{"compound": "interstitial H near the GeO2/Ge(110) interface", "system": "7.7 Å into Ge from interface 1, 2 Ge bonds at q = +1, 1 Ge bonds at q = -1", "method": "HSE06", "remark": "one site in one model; its depth differs with its charge; this method missed its lab check", "thermodynamic transition level ε(+1/-1) relative to the Ge valence band maximum [eV]": 0.35, "(+1/-1) charge transition level below the CBM of Ge [eV]": 0.31, "defect level (+1/-1) above EV of a-GeO2 [eV]": 3.55, "(+1/-1) charge transition level below the CBM of amorphous GeO2 [eV]": 1.63}